{"formula": "monoclinic ZrO2", "sg": "P2_1/c, no. 14", "case": "Cl on the O site next to Ta on the Zr site (ClO–TaZr), charge -2, on the O site with 3 Zr at 2.05 to 2.16 Å, atom: Cl with 3 Zr at 2.44 to 3.31 Å, 1 Ta at 2.46 Å and 8 O at 2.66 to 3.13 Å, part of the defect", "xc": "PBEsol ΔSCF on r2SCAN geometries", "remark": "such values missed their lab check, which had only other elements", "Cl 2p binding energy minus that of chlorine substituting for oxygen in charge state +1 [eV]": -0.82}
{"formula": "ferroelectric orthorhombic HfO2", "case": "La on the Hf site next to La on the Hf site (LaHf–LaHf), in its lowest form at each charge", "xc": "DFT-HSE06", "remark": "the pair may not be bound; its two charges lie on unlike sites or axes; not checked against measurements", "thermodynamic transition level ε(0/-2) relative to the valence band maximum at a hydrostatic volumetric strain of -1.5% [eV]": 1.060, "thermodynamic transition level ε(0/-2) relative to the valence band maximum at a hydrostatic volumetric strain of +1.5% [eV]": 1.008, "(0/-2) charge transition level above the VBM at -2% biaxial strain in the (001) plane [eV]": 1.036, "(0/-2) charge transition level above the VBM at +2% biaxial strain in the (001) plane [eV]": 1.007, "CTL (0/-2) referenced to the valence band edge at -1% strain, uniaxial loading along [100] [eV]": 1.021, "CTL (0/-2) referenced to the valence band edge at +1% strain, uniaxial loading along [100] [eV]": 1.038}